{"compound": "GaBNAs", "space_group": "P-6m2", "method": "r2SCAN+D3(BJ)", "mean atomic volume [Å³/atom]": 17.5}
{"compound": "Co2Ni2Cu4Al7", "space_group": "P3m1", "system": "-1.2% biaxial strain in the (0001) plane", "method": "MACE-MPA-0 (machine-learned potential)", "mean atomic volume [Å³/atom]": 13.9}